crystal  space group  functional  theoretical least direct gap [eV]
orthorhombic LiScTiO4  Pmc21, orthorhombic  DFT-HSE06  4.36